First-principles data

vdW-DF gives CoAgNi [P3m1, No. 156] (-2.25% strain applied along the [0001] axis) (remark: doubtful) a density of states within about 0.4 eV of the Fermi level of 1.202 states/eV per atom, a largest spin moment on one atom of 1.747 μB, an energy relative to the unstrained cell of 3.911 meV/atom and a uniaxial stress, positive in tension of -3.862 GPa. DFT-PBE predicts that orthorhombic dicobalt silicide has a net magnetic moment of 0.1 μB/atom.